Ru5CoAl6 (space group Cmmm) by r2SCAN+rVV10 (remark: doubtful: it includes the strain energy of another functional's geometry) => heat of formation -0.67 eV/atom
ordered Ba$_{1.5}$Sr$_{0.5}$RhH$_{5}$ (space group Pmm2) by DFT-HSE06 => heat of formation -0.66 eV/atom